Simulation summary

When CaPbO<sub>3</sub> (calcium metaplumbate) (space group R3c, No. 161) is calculated with DD-r2SCANH with spin-orbit coupling, the theoretical band gap is 2.28 eV.
We ran r2SCAN meta-GGA on W2Si (space group I4/mcm) and found that its theoretical band gap is 0.00 eV.
We ran r2SCAN+rVV10 on lanthanum scandium carbide (LaScC<sub>2</sub>) (space group Pbam, No. 55) and found that its theoretical band gap is 0.00 eV.
When barium gadolinium oxide (Ba<sub>3</sub>Gd<sub>4</sub>O<sub>9</sub>) (space group R32, No. 155) is calculated with r2SCAN meta-GGA, the theoretical band gap is 3.54 eV.
We ran HSE06 with spin-orbit coupling on Fr4Sr3CaBi4 (space group P4/nmm) and found that its theoretical band gap is 0.67 eV.
We ran r2SCAN+U+rVV10 on titanium iridium fluoride (TiIrF<sub>5</sub>) (space group C2/m, No. 12) and found that its theoretical band gap is 0.24 eV.
When NaSrMgBiSe (space group P4/nmm) is calculated with HSE06 with spin-orbit coupling, the theoretical band gap is 0.78 eV.
When Li<sub>4</sub>TeO<sub>5</sub> (space group I4/m, No. 87) is calculated with HSE06 hybrid DFT, the theoretical band gap is 4.56 eV.